DFT results

According to optB88-vdW, the Ag_Ni defect in Hf2TiNi4Si4 (space group Immm) (substitution level 1/12) (remark: doubtful: it includes the strain energy of another functional's geometry) has a substitution energy of 2.24 eV.